At the CCSD(T)//ωB97X-D3(BJ) level, the gas-phase dissociative electron attachment e⁻ + iPrOH → OiPr⁻ + H (parent molecule: isopropanol) (remark: not checked against measurements) shows a thermodynamic energy threshold E<sub>thr</sub> at 0 K of 2.68 eV.